According to r²SCAN, Rb$_{2}$Sn$_{2}$Ge$_{2}$O$_{7}$ [P-3m1, No. 164] has a formation energy of -1.82 eV per atom. According to r²SCAN, the sodium thallium rhodium oxide Na$_{2}$TlRhO$_{4}$ [P2/m, No. 10] has a formation energy of -1.25 eV per atom. At the r2SCAN+rVV10 level, C$_{6}$H$_{6}$CrN$_{4}$S$_{2}$ [P2$_{1}$2$_{1}$2$_{1}$, No. 19] shows a formation energy of -0.05 eV per atom. At the r2SCAN+U+rVV10 level, the sodium manganese bromide NaMnBr$_{3}$ [R-3, No. 148] shows a formation energy of -1.45 eV per atom.